We ran PBEsol (partly with r2SCAN force constants) + T-matrix and Boltzmann transport on a Ge substitutional on Al in aluminum nitride (AlN) (defect charge +1, conc. 1E20 cm-3, w/o free-carrier scattering, directional avg.) (remark: the same calculation in r2SCAN missed its lab check on dopants that give free carriers; the defect's scattering is probably a little low) and found that its reduction of the lattice thermal conductivity at 300 K is 45 % and its added thermal resistivity at 300 K is 2.6 m K/kW.
When a Sc substitutional on Si in β-silicon nitride in #176 (defect charge -1, conc. 1E20 cm-3, w/o free-carrier scattering, directional avg.) is calculated with PBEsol (partly with r2SCAN force constants) + T-matrix and Boltzmann transport (remark: the same calculation in r2SCAN missed its lab check on dopants that give free carriers; the defect's scattering is probably a little low; this method makes the pure crystal's conductivity far too high; a defect's relative effect may be much too large), the reduction of the lattice thermal conductivity at 300 K is 59 %.
When a Mg substitutional on Si in 3C-silicon carbide (q = -2, defect density 1×10²⁰ cm⁻³, without phonon-carrier scattering) is calculated with r2SCAN + T-matrix and Boltzmann transport (remark: this method missed its lab check on dopants that give free carriers; the defect's scattering is probably a little low; may not be converged in the phonon mesh), the reduction of the lattice thermal conductivity at 300 K is 33 % and the added thermal resistivity at 300 K is 0.96 m K/kW.
We ran r2SCAN + T-matrix and Boltzmann transport on a Sb substitutional on Ga in indium gallium zinc oxide (ZnInGaO₄) in #160 (ordered host, defect charge +2, defect density 1E20/cm³, carrier scattering of phonons omitted, direction-averaged) (remark: this method missed its lab check on dopants that give free carriers; the defect's scattering is probably a little low; the real, disordered material conducts heat much less well; probably a little high, from the phonon mesh) and found that its reduction of the lattice thermal conductivity at 300 K is 12 % and its added thermal resistivity at 300 K is 5.5 m K/kW.